Simulation summary

Calculations on the B_Ga–F_i complex in α-GaN (charge -1, C3v symmetry, atom: the defect's B, with 1 F and 3 N as neighbours) with r2SCAN yield a largest principal self-force constant with all other atoms frozen of 40.6 eV/Å², an on-site force constant along the intermediate principal axis (all other atoms fixed) of 16.9 eV/Å² and a minimum principal value of the onsite force-constant tensor Φii (all other atoms clamped) of 16.3 eV/Å².
With HSE06, we obtain for the Ba_Hf–Ta_Hf complex in baddeleyite-type HfO2 (charge 0, spin 1/2, about C1 symmetry, nucleus: Ba with 8 O at 2.41 to 3.28 Å, part of the defect, 4.42 Å from the atom with the most spin) (remark: this charge is never the stable one; the isotropic part lacks core polarization) a principal ¹³⁷Ba hyperfine value (smallest in size) of 57.8 MHz, a principal ¹³⁷Ba hyperfine value (middle in size) of 58.3 MHz and a principal ¹³⁷Ba hyperfine value (largest in size) of 141 MHz.
With HSE06 ΔSCF on r2SCAN+rVV10 geometries, we obtain for a surface Al atom (bonded to 5 O, and to N of the adsorbate; 0.9 Å below the adsorbate-free surface's top heavy atom) beside reacted SiMe3(NMe2) (split into C4H12NSi (on Al and O) and CH3 (on Al)) on Al2O3 (amorphous, bare surface) (coverage 0.90 per nm²) (remark: its lab check passed, but had no case like this; one small patch, and a learned potential made the glass; its calibration, in a metal, may not carry over; other products may be lower) a binding energy Eb of the aluminum 2p3/2 level with respect to the vacuum level of the surface without adsorbates (calibrated to one measured line) of 80.19 eV.
With binary-encounter-Bethe (BEB) theory on G0W0 levels//ωB97X-D3(BJ), we obtain for gaseous MnCp(CO)(NCMe) (name: (acetonitrile)(carbonyl)(cyclopentadienyl)manganese) (remark: not checked against measurements; a ground state's spin is unsure) a maximum of the total ionization cross section σ_ion(E) for electron collisions of 27.9 Å² and a peak position of the electron-impact ionization cross section of 78 eV.
Calculations on F-precovered Ir(211) (14.6 F per nm²) with adsorbed NH2 (1.09 nm² cell) with rev-vdW-DF2 (remark: the layer rearranges into a higher form than its reference, and a lower one may exist; the layer has a lower arrangement that the search missed) yield a nearest surface Ir distance from adsorbate N of 2.03 Å and a N–H bond distance in the adsorbate of 1.03 Å.
With DD-PBE0 on HSE06 geometries, we obtain for Sn on Al's site in wurtzite AlN (P63mc) (charge 0, spin 1/2, about Cs symmetry, nucleus: Al with 4 N at 1.88 to 1.91 Å, 3.0 Å from the atom with the most spin, mean of 2 alike) (remark: this charge is never the stable one; the isotropic part lacks core polarization) a ²⁷Al isotropic hyperfine coupling constant of -10.1 MHz and an axial part b of the aluminum-27 hyperfine interaction (A∥ = A_iso + 2b) of 1.24 MHz.
With r2SCAN+rVV10, we obtain for the etch step SF6(g) → 2 F (each on 2 Ru) + SF4 (on 1 Ru), where the SF4 is held only through its F, with no bond from its S to the surface (SF6 breaking its S-F bond) on pristine Ru(10-10) surface (0.92 nm² cell) (remark: r2SCAN+rVV10's magnetism here may be an artefact) a net Bader charge on the reacting S atom at the saddle point of 3.54 e and a net Bader charge on the reacting F atom at the saddle point of -0.61 e.
With r2SCAN with HSE06 band edges + a polaron self-interaction correction, we obtain for the Sr_Al defect in B3 AlP (remark: may be too deep; this method missed its lab check) a trap level Et − Ev (0/-) of 1.07 eV and a trap depth Ec − Et (0/-) of 1.21 eV.
With HISS, we obtain for V_O with 2 added H near the m-HfO2(001)/a-SiO2 interface (0.7 Å into the monoclinic HfO2 from interface 1) (remark: one site in one model; a metastable level in HSE06; the passivant doesn't stay bonded at the defect; its depth differs with its charge; the same calculation in HSE06 missed its lab check) an ε(+3/+2) − E_VBM (monoclinic HfO2) of 1.74 eV.
Calculations on MgZnO2 (Pmc21) with Ce on 12.5% of the Zn sites (2.6×10²¹ cm⁻³) (ordered alloy, periodic array of neutral dopants, at the undoped r2SCAN lattice, no spin-orbit coupling) with HSE06 on r2SCAN geometries (remark: this method missed its lab check) yield a calculated change in the gap between the host-like VBM and CBM on doping of -0.034 eV.
Calculations on a 4-atom palladium nucleus on the surface of monolayer MoTe2 (lowest form found, unreacted with the surface) with PBEsol (remark: the same calculation in r2SCAN+rVV10 missed its lab check; rests on an intact structure that is metastable against reacting with the surface) yield a binding energy per atom relative to isolated adatoms (positive = bound) of 0.16 eV, an energy cost of splitting off one atom as an isolated adatom of 0.25 eV, a ΔE per atom relative to bulk metal of 1.33 eV, an Eb/n relative to isolated gas-phase atoms (positive = bound) of 3.12 eV and an energy to split into supported clusters of 2 and 2 atoms of 1.03 eV.
Calculations on Ge migration by the vacancy mechanism in RuAl (Pm-3m) (starting from Ge on Ru's site and a vacancy of Ru, whose lowest pair has Ge moved to Al's site) with r2SCAN (remark: not checked against measurements; the host rearranges differently round the pair and the lone vacancy) yield a binding energy of the solute–vacancy pair (positive values mean binding) of 0.65 eV.
Calculations on gaseous OsO3F2 (name: difluorotrioxoosmium) with ωB97M-V//ωB97X-D3(BJ) (remark: not checked against measurements; unsure, as CCSD(T) disagrees; the double hybrid and the other functionals disagree) yield a vertical detachment energy of the anion of 4.56 eV.
Calculations on one impact of a neutral 5 eV O atom on reconstructed variant of F-bearing amorphous SiO2 (incident along the normal, on a line that passes 0.56 Å from F 1.4 Å below the top and 0.92 Å from Si 2.3 Å below the top, slab at 0 K) with r2SCAN molecular dynamics (remark: the total energy wasn't well conserved; one trajectory, not a mean; a learned potential made the glass) yield a maximum recoil energy Er,max of O slab atoms of 0.32 eV, a maximum recoil energy Er,max of Si slab atoms of 0.48 eV and a maximum recoil energy Er,max of F slab atoms of 1.60 eV.
Calculations on the gas-phase reaction ZrCl2I2 + HI → ZrClI3 + HCl with ωB97M-V//ωB97X-D3(BJ) yield an Eckart tunnelling factor κ at 100 °C for the highest TS of 1.2, an Eckart tunnelling factor κ at 200 °C for the highest TS of 1.1, an Eckart tunnelling factor κ at 300 °C for the highest TS of 1.1 and an Eckart tunnelling factor κ at 400 °C for the highest TS of 1.1.
With RPBE on r2SCAN geometries, we obtain for Mn migration by the interstitial mechanism in VN (P-6m2) (remark: not checked against measurements; a lower path may be missing) an Em along [001] of 1.74 eV, an Em (3D), upper bound of 2.08 eV and a dissolution energy of Mn at the rate-limiting saddle point (reference: bulk manganese) of 9.17 eV.
Calculations on polar orthorhombic (Pca21) ZrO2 with N on 3.12% of the anion sites and F on 3.12% of the anion sites (stress-free, Zr32O60N2F2 cell, uniform polarization reversal with oxygen crossing the cation planes, through Pbcm) with HSE06 on r2SCAN+rVV10 geometries (remark: not checked against measurements) yield a ferroelectric switching energy barrier of 161.3 meV per formula unit.
With r2SCAN+rVV10, we obtain for the short-circuited W(110)/Pca2_1-HfO2(001)/W(110) heterostructure (8 cation planes thick, bcc W strained to fit the film, abrupt single-domain model, polarization counted from cubic fluorite, with 1/2 H added for each outermost cation at its top interface, polarized away from the top interface) (remark: not checked against measurements) a change in the top electron barrier on going from the stoichiometric to the off-stoichiometric interface of 0.15 eV.
With PBEsol on rescaled r2SCAN geometries, we obtain for He trapped at a vacancy of Ti in Ti5Si3 (P63/mcm) (the lowest of the inequivalent Ti sites, He next to 8 Ti and 6 Si) (remark: not checked against measurements) an interstitial He–vacancy binding energy without zero-point correction (positive = attractive) of 0.78 eV and a trapping energy of interstitial helium at the vacancy (positive if trapping is favourable, including r2SCAN zero-point energy) of 0.77 eV.
Calculations on near-interfacial oxygen vacancy in the Al2SiO5/GaN(0001) system (3.7 Å into the amorphous Al2SiO5 from interface 2, the N face, (000-1), of GaN against Al2SiO5, at a site bonded to 1 Al + 1 Si) with HSE06 (remark: one site in one model; this method missed its lab check) yield an isotropic hyperfine coupling constant A_iso of the 29Si nucleus with the most spin density, charge state +1 of -1087.3 MHz.
With r2SCAN on r2SCAN+rVV10 geometries, we obtain for a C atom (bonded to H and 2 C, and to Mo of the surface; one of 2 alike) of intact adsorbed CpH on bare Mo(110) surface (coverage 0.89 per nm²) a Bader atomic charge q(C) in the electronic ground state of -0.23 e, a Bader charge of C with the core hole (hole charge included) of -1.25 e and a Bader electrons gained by the adsorbate upon core-hole creation (overestimates the charge transfer) of 0.80.
With r2SCAN, we obtain for Ge on C's site at the Frank partial of interstitial type in C (Fd-3m) (Burgers vector 1/3⟨111⟩, line along ⟨110⟩, fault plane (111), core structure: 5/7 ring, with every atom fourfold, one defect per 10.1 Å of line) a Ge nearest-neighbour distance at the dislocation core (q = 0) of 1.81 Å, a q_Löwdin(Ge) at the dislocation core, defect charge q = 0 of 0.97 e, a distance from the dislocation core center to the most stable site, q = 0 of 2.1 Å and a percentage excess in Voronoi volume, in the pristine core, at its preferred site in charge state 0 of 18.4 %.
With optB86b-vdW on r2SCAN geometries, we obtain for Rh dissolved in Ni3Si (Pm-3m) (rich limits set by the pure elements or spontaneous vacancies, ignoring other compounds) (remark: the same calculation in r2SCAN missed its lab check; this route is in doubt) an equilibrium activation energy for diffusion by the Ni vacancy mechanism, relative to its most stable site (Ni-rich limit) of 2.57 eV and an equilibrium activation energy for diffusion by the Ni vacancy mechanism, relative to its most stable site (Si-rich limit) of 1.97 eV.
Calculations on an ordered monolayer of the carboxylic acid C12H24O3 (R-COOH → RCOO* + ½ H2, R = 11-hydroxyundecyl) on clean cobalt (0001) surface (4.76 molecules per nm², 1 per cell) with BEEF-vdW on rev-vdW-DF2 geometries (remark: not checked against measurements; uncertain by about 0.2 μB) yield a Δμ_spin of the ferromagnetic slab (coated − uncoated) of 0.0 μB per molecule.
Calculations on SiCl4(ads) → SiCl3(ads) + Cl(ads) on Si-terminated tetragonal WSi2(112), CO-precovered at 9.6 nm⁻² (1.24 nm² cell) with harmonic transition-state theory on r2SCAN+rVV10//rev-vdW-DF2 (remark: the same calculation in rev-vdW-DF2 missed its lab check on clean surfaces' barriers; the surface itself rearranges; the layer rearranges into a lower form than its reference; the layer has a lower arrangement that the search missed; the barrier may be too high, as the path starts above the reactants' lowest state; counts from the reactant's rearranged layer; the top may be too high, as its layer is in a higher form than the reactant's; the search may have missed a lower arrangement of the layer; may include a further rebuilding of the surface; the layer is metastable; the barrier may be too low, as DFT didn't follow the whole path; may be too fast, as any rise to the separated fragments isn't counted) yield a log10 of the forward rate coefficient in s⁻¹ at 200 °C of -8.1, a log10 of the forward rate coefficient in s⁻¹ at 300 °C of -4.4 and a log10 of the forward rate coefficient in s⁻¹ at 400 °C of -1.8.
Calculations on Zn in place of Ga at the 180° domain wall on (21-30) in wurtzite GaN (an IDB* with a kink every 2½ cells, whose step moves those kinks, charge -1, one defect per 87 Å² of wall) with r2SCAN+rVV10 (remark: not checked against measurements; uncorrected for its images' field, which can attract the wall) yield a defect binding energy at the domain wall, where positive values favor binding of 0.051 eV and an absolute domain-to-domain energy difference of the defect of 0.000 eV.
With r2SCAN+rVV10, we obtain for initially bare Ag(111), after adsorbing 3.5 O per nm² (0.86 nm² cell) a broken back-bond count per simulation cell of 0.
Calculations on an O atom (bonded to 2 In and 1 Ga; 2.97 Å from the defect) at an O vacancy (charge 0; the missing O was bonded to 4 In; nearest metals In at 1.7 Å, In at 2.1 Å, In at 2.1 Å, In at 2.3 Å and Ga at 3.3 Å) in amorphous In-Ga-Zn oxide (In:Ga:Zn = 3:2:1) with r2SCAN (remark: not checked against measurements; a learned potential made the glass; with the core hole its sign may differ) yield an O 1s BE shift (initial state only) vs. mean O BE of the defect-free film of -0.45 eV and an initial-state ΔBE(O 1s) vs. the same atom without the defect of 0.07 eV.
With LAK on r2SCAN geometries, we obtain for an O atom (bonded to 3 Ga; 3.12 Å from the defect) at interstitial H (charge +1; as a hydroxyl; nearest metals Ga at 2.5 Å, Ga at 2.5 Å, Ga at 2.6 Å, Ga at 2.8 Å and Ga at 2.8 Å) in glassy Ga2O3 (remark: such values missed their lab check; a learned potential made the glass) a C_Q(¹⁷O) of 5.33 MHz.
Calculations on the Ir_In defect in bixbyite In2O3 (Ia-3) (charge +3, spin 3/2, on the In site with 6 O at a mean 2.18 Å, about S6 symmetry, nucleus: In with 6 O at 2.09 to 2.38 Å, 3.4 Å from the atom with the most spin, mean of 6 alike) with DD-PBE0 on HSE06 geometries yield an integrated spin magnetization in the atom's Voronoi volume of 0.007 electrons.
With r2SCAN+rVV10, we obtain for the band of the N-H stretch of hydrogen-bonded NH bonded to two Si (one mode per cell) at the reacting site after the step O-H* + Hf(NMe2)4 → O-Hf(NMe2)3* + HNMe2 on β-Si3N4(0001) with OH and NH coverages of 6.0 and 6.0 nm⁻² (1.5 nm² cell) (remark: the product may have lower forms) a mean length of the bonds involved in the stretch of 1.013 Å, a bond-parallel Cartesian force constant k∥ between the two bonded atoms of 41.0 eV/Å² and a hydrogen-to-oxygen distance in the hydrogen bond of 2.19 Å.
Calculations on the reaction Rh(EtCp)(cod)* → Rh(EtCp)* + cod* on Rh(211) precovered with 11.2 H per nm² (1.78 nm² cell, cod: 1,5-cyclooctadiene) with RPBE//rev-vdW-DF2 (remark: the barrier may be too high, as the path starts above the reactants' lowest state; a lower path, on which other bonds change too, may exist; the clean surface was searched harder than the layer; DFT didn't follow the whole path; the clean surface's value is doubtful; it binds differently on the clean surface) yield a transition-state destabilisation relative to the clean surface, both energies referenced to the gas (positive = less stable) of 2.30 eV.